Within GGA-PBE, Se1 Sn1 Te1 Zn1 (space group R3m) (remark: doubtful) is found to have a cell length c of 26.50 Å and an average nearest-neighbor distance at the 6-coordinate Zn site of 3.276 Å.
ordered Sr$_{0.5}$Ba$_{0.5}$HfO$_{3}$ (space group P4/mmm) was studied in GGA-PBEsol, where its theoretical minimum direct band gap equals 3.602 eV.
Al1 As3 Ga1 In1 (space group P3m1) was studied in GGA-PBE, where its theoretical minimum direct band gap equals 0.210 eV.
Hf1 N3 Zr2 (space group P$\bar{3}$m1) (-3% biaxial strain in the (0001) plane) was studied in GGA-PBEsol, where its perpendicular strain ε$_{⊥}$ along the (0001) normal equals 2.532 %.
F1 K2 O3 P1 (space group Pnma) (+1.2% uniaxial strain along [100]) was studied in GGA-PBEsol (remark: doubtful), where its hole effective mass m$_{h}$* harmonically averaged over directions equals 3.610 mₑ.
ordered Zr$_{0.5}$Ti$_{0.5}$N (space group R$\bar{3}$m) was studied in GGA-PBE, where its density of states within about 0.2 eV of the Fermi energy equals 0.406 states/eV per atom and its mean Fermi speed equals 6.599 10⁵ m/s.
Within PBE+D3(BJ), 1T-HfS$_{2}$ (+0.5% biaxial strain in the (0001) plane) is found to have a perpendicular strain ε$_{⊥}$ along the (0001) normal of -0.198 %.
Within r2SCAN meta-GGA, Nb1 O6 Sr2 Ti1 (space group P4/mmm) (at 9 GPa) is found to have a volume per atom of 12.0 Å^3/atom.
ordered Co$_{3}$As$_{0.5}$P$_{0.5}$ (space group C2) (-1.5% biaxial strain in the (010) plane) was studied in GGA-PBEsol, where its net magnetization equals 0.69 Bohr magnetons per atom.
Within rev-vdW-DF2, C2 Ge3 Pb1 Si4 (space group R3m) is found to have an a-axis length of 3.307 Å, a cell length c of 55.60 Å, a theoretical density of 5.311 g/cm³, a mean nearest-neighbour distance of 2.168 Å, a shortest Pb–neighbor distance in the first coordination shell of 2.558 Å and a longest Pb–neighbour distance in the first coordination sphere of 2.558 Å.
Co2 Cu1 Ni1 (space group Pmm2) (+3.38% shear strain between [100] and [001]) was studied in MACE-MPA-0 (machine-learned potential), where its total energy per atom referenced to zero strain equals 3.077 meV/atom and its τ equals 2.627 GPa.
Ag5 Al5 Gd2 (space group Pmmm) was studied in PBE+U, where its net magnetization equals 0.00 Bohr magnetons per atom.
Within GGA-PBEsol, ordered Cd$_{0.5}$Hg$_{0.5}$S$_{0.5}$Te$_{0.5}$ (space group P4/mmm) (at 4.5 GPa) is found to have a density of states within about 0.2 eV of the Fermi energy of 0.294 states/eV per atom and a mean Fermi speed of 7.624 10⁵ m/s.
Within r2SCAN+rVV10, a sheet of VWTe4 is found to have an electron work function of 5.00 eV.
Ga1 In5 N6 (space group P31m) was studied in PET-OMAD-S (machine-learned potential), where its elastic stiffness constant C$_{44}$ equals 50.80 GPa, its Hill-averaged Poisson ratio equals 0.316, its empirically predicted hardness H$_{V}$ equals 8.688 GPa, its speed of sound (longitudinal, polycrystalline) equals 5.596 km/s, its transverse acoustic velocity v$_{T}$ in polycrystalline form equals 2.904 km/s and its Debye temperature from elastic constants equals 394.5 K.
GeO2 (space group Pccn) (+1.5% biaxial strain in the (001) plane) was studied in r2SCAN meta-GGA, where its longest Ge–neighbour distance in the first coordination sphere equals 1.755 Å and its perpendicular strain ε$_{⊥}$ along the (001) normal equals -2.055 %.
Within GGA-PBEsol, TaNb2C3 (space group Immm) is found to have a volume per atom of 11.0 Å^3/atom.
Within PET-OMAD-S (machine-learned potential), As1 Nb2 O10 Sb1 (space group Pm) is found to have a K$_{0}$ of 93 GPa.
ordered Cd$_{0.5}$Hg$_{0.5}$WO$_{4}$ (space group P2) was studied in GGA-PBEsol, where its hole effective mass m$_{h}$* harmonically averaged over directions equals 1.070 mₑ.
ordered TiGe$_{0.5}$Si$_{1.5}$ (space group C2) (-4.5% biaxial strain in the (001) plane, other dimensions held) was studied in GGA-PBEsol, where its mean nearest-neighbour distance equals 2.514 Å, its shortest Ti–neighbor distance in the first coordination shell equals 2.520 Å and its longest Ti–neighbour distance in the first coordination sphere equals 2.674 Å.
Within MS2, As2 Cd1 Si1 (space group I$\bar{4}$2d) (on the lattice of ZnSiAs2) is found to have a CBM effective mass of 0.31 mₑ.
Within GGA-PBE, B20 MnSi (space group P2$_{1}$3) (-0.8% uniaxial strain along [111]) is found to have a theoretical E$_{gap}$ of 0.00 eV. As measured, unstrained MnSi (P213) has a band gap of 0 eV (a metal, no gap).
KNbCl6 (space group P21) was studied in optB88-vdW, where its formation energy from the elements equals -1.76 eV per atom.
sulvanite-type Cu$_{3}$TaTe$_{4}$ was studied in GGA-PBE (remark: without LO-TO splitting), where its highest optical phonon frequency at Γ equals 217 cm-1.